## W2Mo4Co3Ru (Amm2)
r2SCAN results
mean distance from Ru to its 14 nearest neighbours: 2.788 Å